Computed values

1. Ce2Mn3Cu9As7 in No. 174: DFT-r2SCAN maximum local magnetic moment 4.09 Bohr magnetons, magnetization 0.00 T, absolute DOS spin polarization at E_F 0.00 %
2. CoNi4Be in P4/mmm: DFT-r2SCAN modulus of elasticity in shear 105 GPa, Young's modulus of elasticity 270 GPa
3. (HI)(I2) in No. 2: r2SCAN+rVV10 E_f 0.01 eV per atom
4. SrCa(O2)2 in C2: DFT-HSE06 calculated E_g (direct) 5.60 eV
5. V2Si4O11 in P-1: r2SCAN+U E_f -2.86 eV per atom
6. sulfohalite (Na6(SO4)2ClF): DFT-r2SCAN bulk modulus B_0 47 GPa
7. Cs2Ba(SeO3)2 in No. 166: DFT-HSE06 calculated E_g (direct) 5.59 eV
8. α-As2Se3: r2SCAN+rVV10 calculated E_g (direct) 1.75 eV [expt.: As2Se3 (phase not stated): smallest direct gap 2.0 eV (single crystal, 300 K, optical absorption)]
9. NiAs-type CrSe in P63/mmc: DFT-r2SCAN E_f -0.69 eV per atom
10. Li4SeO5 in C2/c: G0W0 from r2SCAN offset of the lowest direct bandgap above the fundamental bandgap in one-shot GW before excitonic corrections 0.13 eV
11. Ti6SiC4 in No. 194: DFT-r2SCAN theoretical density 4.56 g/cm³, energy above the lowest-energy combination of other phases 65 meV atom⁻¹, cohesive energy (E_coh) 6.64 eV per atom, DOS at E_F 0.46 per eV per atom
12. ZrSiPo in P4/nmm: r2SCAN+rVV10 theoretical density 7.56 g/cm³, energy above the lowest-energy combination of other phases -4 meV atom⁻¹, cohesive energy (E_coh) 5.12 eV per atom, DOS at E_F 0.25 per eV per atom
13. KGe3As3 in No. 62: r2SCAN+rVV10 modulus of elasticity in shear 17 GPa, Young's modulus of elasticity 39 GPa
14. γ-Na2BeF4 in Pnma: r2SCAN+rVV10 E_f -3.27 eV per atom
15. CrIn4 in No. 229: DFT-r2SCAN E_f 0.01 eV per atom
16. BaSr2O3 in P-3m1, (10-12) surface: DFT-r2SCAN surface energy per unit area 0.52 J m-2